Simulation summary

Task: estimate the HSE result for CuBS2 (100) (space group P2_1) (S-terminated, with Cu beneath, from the bulk band edges).
Answer: EA 4.11 eV

Q: What does HSE give for AlGaS3 (010) (space group Cc) (terminated by GaS (out of AlGaS3), with AlS2 (out of AlGaS3) and AlGaS3 beneath, from the bulk band edges)?
A: The VBM depth below vacuum is 6.58 eV.

Task: estimate the r2SCAN with HSE06 band edges result for Co on Zn's site in Zn2AlO2N (space group Cmc21) (in equilibrium with the phases into which the crystal would decompose) (remark: further charges may be stable).
Answer: E_form (E_F at midgap) 1.76 eV

Q: What does r2SCAN+U give for W2TiAlO8 (100) (space group P-1) (terminated by 4 O, with AlTiW2 beneath)?
A: The direction-averaged surface stress (tensile positive) is 1.5 N/m.